r2SCAN run on GaMgPd2 (P4/mmm, No. 123), Cd_Ga, sublattice concentration 1/8 finished: substitutional energy = 0.32 eV
BEEF-vdW run on TiOsRuSi (F-43m), B substituting for Si, 1 in 8 finished: substitutional energy = 2.72 eV
HSE06 run on palmierite-type Ba3Nb2O8 (R-3m), Hf substituting for Nb, 1 in 4 (remark: doubtful: it includes the strain energy of another functional's geometry) finished: substitutional energy = 2.64 eV
r2SCAN run on L12 FePd3, Bi_Pd, sublattice concentration 1/24 finished: substitutional energy = 0.58 eV
MACE-MPA-0 (machine-learned potential) run on AlB2-type B2Sc, N_B, sublattice concentration 1/16 finished: substitutional energy = 1.08 eV
MACE-MPA-0 (machine-learned potential) run on CuPZr2 (Amm2, No. 38), Mn_Cu, sublattice concentration 1/7 finished: substitutional energy = 0.07 eV
WC run on In5N2As3 (Cm), S substituting for N, 1 in 6 (remark: doubtful: it includes the strain energy of another functional's geometry) finished: substitutional energy = -1.28 eV
PBEsol run on AsPd4Sn3Sr2 (P-4m2, No. 115), Ni_Pd (site 3 of 3), sublattice concentration 1/16 finished: substitutional energy = 0.54 eV
PBEsol run on ordered Ta0.75Nb1.25C (P3m1, No. 156), Sc_Ta (site 1 of 3), sublattice concentration 1/12 finished: substitutional energy = 0.58 eV
r2SCAN+rVV10 run on Ir2PtNiAl4 (P4mm), Co substituting for Ir (8-fold site), 1 in 8 finished: substitutional energy = 1.03 eV
rev-vdW-DF2 run on TaSi2 (P3212), W substituting for Si, 1 in 18 (remark: doubtful: it includes the strain energy of another functional's geometry) finished: substitutional energy = 2.31 eV
SevenNet-l3i5 (machine-learned potential) run on CuFeGe4 (Fmmm, No. 69), Mo_Fe, sublattice concentration 1/4 finished: substitutional energy = -0.13 eV
OFR2 run on Au3Cu (Pm-3m, No. 221), Pb_Au, sublattice concentration 1/24 (remark: doubtful: it includes the strain energy of another functional's geometry) finished: substitutional energy = 0.77 eV
MACE-MPA-0 (machine-learned potential) run on AlB2-type B2Y, Na_Y, sublattice concentration 1/8 finished: substitutional energy = 2.93 eV
OFR2 run on stannite Cu₂CdSiTe₄ (I4̄2m, tetragonal), B dopant on a Cu site, 1 in 8 (remark: doubtful: it includes the strain energy of another functional's geometry) finished: substitutional energy = 3.57 eV
r2SCAN+rVV10 run on CdPbSe2 (C2/m, No. 12), Li_Pb (site 1 of 2), sublattice concentration 1/12 (remark: doubtful: it includes the strain energy of another functional's geometry) finished: substitutional energy = -0.58 eV